DFT results

[DFT-PBEsol] tetragonal barium hafnium ruthenium arsenide BaHfRuAs2 (space group I-4m2, #119): V/N = 22 Å³/atom
[DFT-r2SCAN] tetragonal Cs2TeI4Cl2 (space group I4/mmm, #139): V/N = 43 Å³/atom